TiNbNi2Zn2 (P-3m1) by r2SCAN → density of states N(E) averaged over approximately EF ± 0.2 eV 0.423 states/eV per atom